First-principles data

Q: What does HSE06 ΔSCF on r²SCAN+rVV10 geometries give for a surface Ga atom (bonded to 3 O, and to C of the adsorbate; 0.1 Å above the adsorbate-free surface's top heavy atom) beside reacted AlMe2Cl (split into CH3AlCl (on Ga and O) and CH3 (on Ga)) on clean β-Ga2O3(010) surface (at a coverage of 0.73/nm²) (remark: its lab check passed, but had no case like this; the surface is metastable, as it has a lower form; its calibration, in a metal, may not carry over; other products may be lower)?
A: The core-level Ga 2p3/2 binding energy (from the vacuum level of the adsorbate-free surface, calibrated to one measured line) is 1122.89 eV.